Calculated properties

We ran PBEsol ΔSCF on r2SCAN+rVV10 geometries on a surface Hf atom (bonded to 4 O, 2 F and H; 1.1 Å below the adsorbate-free surface's top heavy atom) beside intact adsorbed GeH4 on monoclinic HfO2 with a fluorinated (001) face carrying bridging fluorine at an areal density of 7.6 nm⁻² (θ = 0.95 nm⁻²) (remark: its lab check passed, but had no case like this; one of several forms of this termination; the surface is metastable, as it has a lower form; its calibration, in a metal, may not carry over; less sure for a transition metal in a compound) and found that its Hf 4f7/2 core-level binding energy (CLBE, from the surface's pre-adsorption vacuum level, aligned to one measured peak) is 22.27 eV.

When a Hf atom (bonded to O and 11 C, and to O of the surface) of intact adsorbed Hf(MeCp)2Me(OMe) on Ru(0001)-p(2×2)-O (θ = 1/4, hcp sites) (θ = 0.57 nm⁻²) is calculated with PBEsol ΔSCF on r2SCAN+rVV10 geometries (remark: its lab check passed, but had no case like this; its calibration, in a metal, may not carry over; at best metastable, as a reacted form is lower; less sure for a transition metal in a compound), the Hf 4f7/2 binding energy (referenced to the Fermi level, calibrated to one measured line) is 15.62 eV.